{"compound": "Nb10Sn7", "space_group": "P-31m, No. 162", "system": "Cd-on-Sn substitution (CdSn) (6-fold site), 1/14 substitution", "method": "r2SCAN+SOC", "DOS within ~0.4 eV of E_F [states/eV per atom]": 0.549}
{"compound": "Sn2PtS6", "space_group": "C2/m", "method": "GLLB-SC", "calculated E_gap [eV]": 2.13}
{"compound": "Y2Pt4Ga3Si", "space_group": "C222, No. 21", "system": "Pb-on-Ga substitution (PbGa) (4-fold site), 1/9 substitution", "method": "PET-OMAD-S (machine-learned potential)", "substitutional energy [eV]": 2.20}
{"compound": "Zr2Rh2Ag", "space_group": "P4/mbm", "system": "(100) surface, 3.7 Å film", "method": "r2SCAN+SOC", "WF [eV]": 3.91}